DFT results

Calculations on K5PS (P4/mmm, no. 123) with SevenNet-l3i5 (machine-learned potential) yield a C44 of 10.81 GPa, a Hill-averaged Poisson ratio of 0.263, a longitudinal sound speed in the polycrystalline material of 3.982 km s⁻¹, a polycrystalline shear wave velocity of 2.260 km s⁻¹ and a Debye temperature ΘD from the average sound velocity of 233.8 K. Calculations on MgIrAgAl (F-43m) with DFT-PBEsol yield a C44 of 81.77 GPa, an orientationally averaged unscreened plasma frequency of 6.978 eV, a direction-averaged ρλ of 9.590 10⁻¹⁶ Ω m², a Hill-averaged Poisson ratio of 0.355, a longitudinal sound speed in the polycrystalline material of 4.592 km s⁻¹ and a polycrystalline shear wave velocity of 2.175 km s⁻¹. Calculations on scheelite-type CaMoO4 (I41/a) with DFT-r2SCAN yield a C44 of 37.69 GPa, a Hill-averaged Poisson ratio of 0.291, a longitudinal sound speed in the polycrystalline material of 5.735 km s⁻¹, a polycrystalline shear wave velocity of 3.111 km s⁻¹ and a Debye temperature ΘD from the average sound velocity of 439.4 K. Experimentally, CaMoO4 (I41/a) has a C44 of 36.9 GPa (tetragonal 4/m, single crystal), a Poisson's ratio of 0.29, a longitudinal speed of sound of 5.634 km/s (293 K, Hill average from single-crystal elastic constants), a transverse speed of sound of 3.06 km/s (293 K, Hill average from single-crystal elastic constants) and a Debye temperature of 432.8 K (298 K, from elastic constants, Hill average from single-crystal elastic constants, ultrasonic pulse). With PET-OMAD-S (machine-learned potential), we obtain for B5Al3P5As3 (P3m1, no. 156) a C44 of 50.77 GPa, a Hill-averaged Poisson ratio of 0.254, an empirically estimated Vickers hardness of 9.681 GPa, a longitudinal sound speed in the polycrystalline material of 7.468 km s⁻¹, a polycrystalline shear wave velocity of 4.287 km s⁻¹ and a Debye temperature ΘD from the average sound velocity of 570.9 K. Calculations on Ti4GaGe (P-6m2, no. 187) with DFT-HSE06 yield a C44 of 83.86 GPa, a Hill-averaged Poisson ratio of 0.261, a longitudinal sound speed in the polycrystalline material of 6.495 km s⁻¹, a polycrystalline shear wave velocity of 3.694 km s⁻¹ and a Debye temperature ΘD from the average sound velocity of 488.7 K. With DFT-HSE06, we obtain for CaYAuAg (F-43m, no. 216) a C44 of 28.36 GPa, a Hill-averaged Poisson ratio of 0.315, a longitudinal sound speed in the polycrystalline material of 3.564 km s⁻¹, a polycrystalline shear wave velocity of 1.854 km s⁻¹ and a Debye temperature ΘD from the average sound velocity of 214.4 K. Calculations on LiSr2AsO (P4/mmm) with DFT-PBEsol yield a C44 of 44.09 GPa, a Hill-averaged Poisson ratio of 0.195, a longitudinal sound speed in the polycrystalline material of 5.146 km s⁻¹, a polycrystalline shear wave velocity of 3.167 km s⁻¹ and a Debye temperature ΘD from the average sound velocity of 378.9 K. With DFT-PBEsol, we obtain for In3GaAsBi3 (R3m, no. 160) a C44 of 14.92 GPa, a Hill-averaged Poisson ratio of 0.331, a longitudinal sound speed in the polycrystalline material of 2.980 km s⁻¹, a polycrystalline shear wave velocity of 1.496 km s⁻¹ and a Debye temperature ΘD from the average sound velocity of 154.5 K. Calculations on Ti2Pd3Ag (P4mm, no. 99) with MACE-MPA-0 (machine-learned potential) yield a C44 of 67.17 GPa and a Hill-averaged Poisson ratio of 0.355. With PET-OMAD-S (machine-learned potential), we obtain for Zr3Pd4Bi2As2 (I-42m, no. 121) a C44 of 37.99 GPa, a maximum zone-centre vibrational frequency of the computational cell of 227.9 cm⁻¹, a mixing energy relative to Zr3Pd4As4 and Zr3Pd4Bi4 in the I-42m structure of 36.95 meV/atom, a Hill-averaged Poisson ratio of 0.357, a longitudinal sound speed in the polycrystalline material of 4.122 km s⁻¹ and a polycrystalline shear wave velocity of 1.942 km s⁻¹. With MACE-MPA-0 (machine-learned potential), we obtain for CdYZn4 (P6/mmm) a C44 of 18.04 GPa, a Hill-averaged Poisson ratio of 0.304, a longitudinal sound speed in the polycrystalline material of 3.903 km s⁻¹, a polycrystalline shear wave velocity of 2.069 km s⁻¹ and a Debye temperature ΘD from the average sound velocity of 259.3 K. With DFT-PBEsol, we obtain for Sc2Ni2GeSi (P-6m2, no. 187) a C44 of 78.64 GPa, a Hill-averaged Poisson ratio of 0.258, a longitudinal sound speed in the polycrystalline material of 6.366 km s⁻¹, a polycrystalline shear wave velocity of 3.634 km s⁻¹ and a Debye temperature ΘD from the average sound velocity of 489.5 K. With DFT-HSE06, we obtain for NiAlSb (F-43m, no. 216) a C44 of 51.63 GPa, a Hill-averaged Poisson ratio of 0.322, a longitudinal sound speed in the polycrystalline material of 5.143 km s⁻¹, a polycrystalline shear wave velocity of 2.637 km s⁻¹ and a Debye temperature ΘD from the average sound velocity of 341.3 K. Calculations on tetragonal zirconium oxysulfide with PET-OMAD-S (machine-learned potential) yield a C44 of 93.46 GPa, a Hill-averaged Poisson ratio of 0.281, a longitudinal sound speed in the polycrystalline material of 7.186 km s⁻¹, a polycrystalline shear wave velocity of 3.970 km s⁻¹ and a Debye temperature ΘD from the average sound velocity of 554.2 K. With EAM (force field), we obtain for WPt2Cu (P4/mmm) a C44 of 71.99 GPa, a Hill-averaged Poisson ratio of 0.383, a longitudinal sound speed in the polycrystalline material of 3.742 km s⁻¹, a polycrystalline shear wave velocity of 1.632 km s⁻¹ and a Debye temperature ΘD from the average sound velocity of 223.9 K. Calculations on Sc2ZrZnN (P4/mmm, no. 123) with PET-OMat-S (machine-learned potential) yield a C44 of 75.28 GPa, a Hill-averaged Poisson ratio of 0.204, a longitudinal sound speed in the polycrystalline material of 6.746 km s⁻¹, a polycrystalline shear wave velocity of 4.113 km s⁻¹ and a Debye temperature ΘD from the average sound velocity of 523.7 K. Calculations on RbCaSbCl6 (P312, no. 149) with MACE-MPA-0+D3(BJ) (machine-learned potential) yield a C44 of 7.84 GPa, a Hill-averaged Poisson ratio of 0.321, a longitudinal sound speed in the polycrystalline material of 2.804 km s⁻¹, a polycrystalline shear wave velocity of 1.441 km s⁻¹ and a Debye temperature ΘD from the average sound velocity of 148.7 K. With DFT-PBEsol, we obtain for Ag3AuSe2 (R32, no. 155) a C44 of 0.55 GPa. Calculations on MgScCu2 (P63/mmc) with PET-OMAD-S (machine-learned potential) yield a C44 of 32.52 GPa, a Hill-averaged Poisson ratio of 0.306, a longitudinal sound speed in the polycrystalline material of 5.169 km s⁻¹, a polycrystalline shear wave velocity of 2.733 km s⁻¹ and a Debye temperature ΘD from the average sound velocity of 359.6 K. Calculations on BaZrN2 (I-42d, no. 122) with PET-MAD-S 1.6 (machine-learned potential) yield a C44 of 38.40 GPa, a Hill-averaged Poisson ratio of 0.363, a longitudinal sound speed in the polycrystalline material of 4.689 km s⁻¹, a polycrystalline shear wave velocity of 2.177 km s⁻¹ and a Debye temperature ΘD from the average sound velocity of 271.9 K. Calculations on In2SnTe (I-42d) with DFT-r2SCAN yield a C44 of 22.20 GPa, a Hill-averaged Poisson ratio of 0.298, a longitudinal sound speed in the polycrystalline material of 3.302 km s⁻¹, a polycrystalline shear wave velocity of 1.770 km s⁻¹ and a Debye temperature ΘD from the average sound velocity of 177.3 K. With DFT-PBEsol, we obtain for NaSrAlF6 (P312, no. 149) a C44 of 38.48 GPa, a Hill-averaged Poisson ratio of 0.299, a longitudinal sound speed in the polycrystalline material of 5.424 km s⁻¹, a polycrystalline shear wave velocity of 2.904 km s⁻¹ and a Debye temperature ΘD from the average sound velocity of 401.2 K. Calculations on NaCu4P3 (R-3m, no. 166) with MACE-MPA-0 (machine-learned potential) yield a C44 of 25.85 GPa, a Hill-averaged Poisson ratio of 0.315, a longitudinal sound speed in the polycrystalline material of 4.729 km s⁻¹, a polycrystalline shear wave velocity of 2.456 km s⁻¹ and a Debye temperature ΘD from the average sound velocity of 320.7 K. Calculations on InAl4P4As (R3m, no. 160) with GFN1-xTB (tight binding) yield a C44 of 27.50 GPa, a Hill-averaged Poisson ratio of 0.302, an empirically estimated Vickers hardness of 4.717 GPa, a longitudinal sound speed in the polycrystalline material of 5.933 km s⁻¹, a polycrystalline shear wave velocity of 3.161 km s⁻¹ and a Debye temperature ΘD from the average sound velocity of 373.0 K. With PET-OMAD-S (machine-learned potential), we obtain for NbMoCuAl3 (R3m) a C44 of 90.99 GPa, a Hill-averaged Poisson ratio of 0.240, a longitudinal sound speed in the polycrystalline material of 6.695 km s⁻¹, a polycrystalline shear wave velocity of 3.913 km s⁻¹ and a Debye temperature ΘD from the average sound velocity of 531.8 K. With PET-MAD-S 1.6+D3(BJ) (machine-learned potential), we obtain for Hg7S2Se3Te2 (R3m) a C44 of 10.22 GPa, a Hill-averaged Poisson ratio of 0.380, a longitudinal sound speed in the polycrystalline material of 2.859 km s⁻¹, a polycrystalline shear wave velocity of 1.256 km s⁻¹ and a Debye temperature ΘD from the average sound velocity of 136.3 K. Calculations on Na2CdGeS4 (I-4, no. 82) with MACE-MPA-0 (machine-learned potential) yield a C44 of 16.13 GPa, a Hill-averaged Poisson ratio of 0.366, a longitudinal sound speed in the polycrystalline material of 3.691 km s⁻¹, a polycrystalline shear wave velocity of 1.697 km s⁻¹ and a Debye temperature ΘD from the average sound velocity of 192.9 K. Calculations on ZnNi2Ga (P4/mmm, no. 123) with PET-OMat-S (machine-learned potential) yield a C44 of 94.87 GPa, a Hill-averaged Poisson ratio of 0.342, a longitudinal sound speed in the polycrystalline material of 5.100 km s⁻¹, a polycrystalline shear wave velocity of 2.498 km s⁻¹ and a Debye temperature ΘD from the average sound velocity of 363.2 K. Calculations on LiScSn2O6 (R3) with DFT-PBEsol yield a C44 of 76.38 GPa, a maximum zone-centre vibrational frequency of the computational cell of 671.1 cm⁻¹, a Hill-averaged Poisson ratio of 0.278, a longitudinal sound speed in the polycrystalline material of 6.572 km s⁻¹, a polycrystalline shear wave velocity of 3.646 km s⁻¹ and a Debye temperature ΘD from the average sound velocity of 536.0 K. Calculations on HfNbV2N4 (P3m1) with DFT-PBEsol yield a C44 of 149.8 GPa, a Hill-averaged Poisson ratio of 0.258, a longitudinal sound speed in the polycrystalline material of 7.786 km s⁻¹, a polycrystalline shear wave velocity of 4.444 km s⁻¹ and a Debye temperature ΘD from the average sound velocity of 690.5 K. With PET-MAD-S 1.6 (machine-learned potential), we obtain for Ba2Zn2AsSbF2 (P4mm, no. 99) a C44 of 32.06 GPa, a Hill-averaged Poisson ratio of 0.268, a longitudinal sound speed in the polycrystalline material of 3.780 km s⁻¹, a polycrystalline shear wave velocity of 2.129 km s⁻¹ and a Debye temperature ΘD from the average sound velocity of 248.8 K. With PBEsol+SOC, we obtain for AuPbBi (F-43m) a C44 of 5.44 GPa, a Hill-averaged Poisson ratio of 0.423, a longitudinal sound speed in the polycrystalline material of 2.550 km s⁻¹, a polycrystalline shear wave velocity of 0.932 km s⁻¹ and a Debye temperature ΘD from the average sound velocity of 104.0 K.